DFT results

1. MgPbSnS3 [P3m1], (11-20) surface, 9.9 Å film: LDA electron affinity 3.96 eV
2. orthorhombic Ag2S3(100) surface [Fdd2, no. 43], 9.0 Å thin film: r2SCAN electron affinity 4.65 eV
3. orthorhombic Ca2CdAsBi(010) surface [Cmc2_1, no. 36], 8.1 Å thin film: HISS electron affinity 2.14 eV
4. orthorhombic YbCeSe3(100) surface [Cmcm, no. 63], 6.0 Å thin film: r2SCAN (remark: 4f levels left out) electron affinity 5.12 eV
5. orthorhombic Zn2GaNO2(100) surface [Cmc2_1, no. 36], 4.8 Å thin film: PBEsol electron affinity 3.85 eV
6. orthorhombic ordered PbS0.4Se0.2Te0.4(010) surface [Imm2, no. 44], 6.2 Å thin film: LDA electron affinity 3.49 eV
7. orthorhombic FrZnI3(010) surface [Cmc2_1, no. 36], 14.7 Å thin film: mBEEF electron affinity 2.61 eV
8. monoclinic Sn4PtS9Se [Cm, no. 8], 2D sheet, 1L nanosheet: HSE06+D3(BJ) (remark: doubtful) electron affinity 4.66 eV